OH-terminated m-ZrO<sub>2</sub>(-111) (4.5 bridging OH nm⁻²), surface Zr atom (bonded to 6 O, and to O and C of the adsorbate; 1.3 Å below the adsorbate-free surface's top heavy atom) beside intact adsorbed CO2, coverage 0.75 × 10¹⁴ cm⁻² by HSE06 ΔSCF on r2SCAN+rVV10 geometries (remark: its lab check passed, but had no case like this; its calibration, in a metal, may not carry over; a bond of the surface opens; less sure for a transition metal in a compound) => core-level Zr 3d5/2 binding energy (from the vacuum level of the adsorbate-free surface, calibrated to one measured line) 186.56 eV